First-principles data

Q: What does r2SCAN give for La2Ir3PdGa4 (P-4m2)?
A: The occupation n_5d per La atom is 2.0, the occupied La 5d band center relative to the Fermi level is -2.98 eV, the occupation n_4f per La atom is 0.2, the occupied La 4f band center relative to the Fermi level is -2.02 eV, the occupation n_5d per Ir atom is 8.1 and the occupied Ir 5d band center relative to the Fermi level is -2.66 eV.

Task: estimate the r²SCAN+rVV10 result for Tl<sub>3</sub>IBrF (P2<sub>1</sub>/m, No. 11).
Answer: occupation n_6s per Tl atom 1.8, mean energy of the filled thallium 6s states measured from the valence band edge -3.59 eV, occupation n_6p per Tl atom 0.8, mean energy of the filled thallium 6p states measured from the valence band edge -2.89 eV, occupation n_5p per I atom 5.2 and mean energy of the filled iodine 5p states measured from the valence band edge -1.18 eV

Q: What does r²SCAN+U give for ZnMnSnO<sub>4</sub> (P4<sub>1</sub>22, No. 91)?
A: The occupation n_3d per Zn atom is 9.9, the mean energy of the filled zinc 3d states measured from the valence band edge is -5.57 eV, the occupation n_3d per Mn atom is 5.2, the mean energy of the filled manganese 3d states measured from the valence band edge is -2.33 eV, the occupation n_5s per Sn atom is 0.6 and the mean energy of the filled tin 5s states measured from the valence band edge is -7.75 eV.

Task: estimate the r2SCAN result for ilmenite CdTiO<sub>3</sub>.
Answer: occupation n_4d per Cd atom 9.9, mean energy of the filled cadmium 4d states measured from the valence band edge -6.21 eV, occupation n_3d per Ti atom 2.0, mean energy of the filled titanium 3d states measured from the valence band edge -2.68 eV, occupation n_2p per O atom 5.0 and mean energy of the filled oxygen 2p states measured from the valence band edge -1.98 eV

Q: What does r²SCAN+rVV10 give for Sr<sub>5</sub>Sb<sub>3</sub>Br (P6<sub>3</sub>/mcm, No. 193)?
A: The occupation n_5s per Sb atom is 1.8, the mean energy of the filled antimony 5s states measured from the valence band edge is -8.90 eV, the occupation n_5p per Sb atom is 4.9, the mean energy of the filled antimony 5p states measured from the valence band edge is -2.02 eV, the occupation n_4p per Br atom is 5.7 and the mean energy of the filled bromine 4p states measured from the valence band edge is -5.73 eV.

Task: estimate the r2SCAN result for Ca2Cu4Zn3Ga (P-4m2).
Answer: occupation n_4p per Ga atom 3.2 and occupied Ga 4p band center relative to the Fermi level -2.67 eV

Task: estimate the r2SCAN result for HfNiAl<sub>3</sub> (Pnma, No. 62).
Answer: occupation n_5d per Hf atom 3.2, occupied Hf 5d band center relative to the Fermi level -2.09 eV, occupation n_3d per Ni atom 8.9, occupied Ni 3d band center relative to the Fermi level -2.69 eV, occupation n_3p per Al atom 2.3 and occupied Al 3p band center relative to the Fermi level -3.76 eV

Q: What does r2SCAN give for SrLaSi<sub>4</sub>N<sub>7</sub> (P6<sub>3</sub>mc, No. 186)?
A: The occupation n_2p per N atom is 4.4 and the mean energy of the filled nitrogen 2p states measured from the valence band edge is -3.10 eV.

Q: What does r2SCAN give for Fe3Co (P4/nmm)?
A: The occupation n_3d per Fe atom is 6.8, the occupied Fe 3d band center relative to the Fermi level is -2.50 eV, the occupation n_3d per Co atom is 7.7 and the occupied Co 3d band center relative to the Fermi level is -3.01 eV.

Task: estimate the r2SCAN result for SrAgGaAl<sub>2</sub> (Imm2, No. 44).
Answer: occupation n_4d per Ag atom 9.7, occupied Ag 4d band center relative to the Fermi level -5.23 eV, occupation n_4s per Ga atom 1.2, occupied Ga 4s band center relative to the Fermi level -6.59 eV, occupation n_4p per Ga atom 2.7 and occupied Ga 4p band center relative to the Fermi level -2.36 eV

Task: estimate the r2SCAN result for RbPb<sub>2</sub>F<sub>5</sub> (Immm, No. 71).
Answer: occupation n_2p per F atom 5.7 and mean energy of the filled fluorine 2p states measured from the valence band edge -2.62 eV

Q: What does r2SCAN give for MgIn<sub>2</sub>Sn<sub>3</sub> (Cmmm, No. 65)?
A: The occupation n_5p per Sn atom is 2.7 and the occupied Sn 5p band center relative to the Fermi level is -2.85 eV.